* CoCp(CO)2 adsorbed on bare bixbyite Y2O3(111), coverage 0.52 per nm², intact: r2SCAN+rVV10 closest bonding distance of adsorbate Co to surface Y 2.95 Å, closest bonding distance of adsorbate C to surface Y 2.77 Å, closest bonding distance of adsorbate O to surface Y 2.35 Å, closest bonding distance of adsorbate C to surface O 1.36 Å, maximum change in Co–C bond length upon adsorption 0.167 Å, maximum change in C–O bond length upon adsorption 0.100 Å